First-principles data

We ran r2SCAN + spin-orbit coupling on Ba3SbP [Cmmm] and found that its valence spin splitting is 0.00 meV, its valence spin splitting coefficient α is 0.00 eV Å, its conduction spin splitting is 0.00 meV and its conduction spin splitting coefficient α is 0.00 eV Å. We ran r2SCAN+rVV10 on NaGaPo2 [I4/mcm] and found that its reflectance (450 nm) is 39 %, its reflectance (550 nm) is 41 %, its reflectance (633 nm) is 43 % and its reflectance (650 nm) is 43 %. We ran r2SCAN+U on CoIn2TeO8 [Cmmm] and found that its formation energy is -1.37 eV per atom. We ran DFT-r2SCAN on AgC3O2N4H3 [P-1] and found that its r2SCAN gap without the coupling is 3.30 eV.